Computed values

## diamond cubic Si (Fd-3m), nearest-neighbor N_Si–B_Si pair, charge state 0, C_3v symmetry
RPBE at r2SCAN's lattice results
⟨d(N–Si)⟩ (defect N, 3 neighbors, 64-site cell, 1 k-point): 1.861 Å
⟨d(B–Si)⟩ (defect B, 3 neighbors, 64-site cell, 1 k-point): 2.032 Å